First-principles data

Pnnm FeAs2(010)/P63/m Si3N4(10-10) stack; r2SCAN+rVV10; W_sep: 1.20 J m⁻²; shortest nearest-neighbour distance across the interface: 1.89 Å; interfacial dipole: -1.47 eV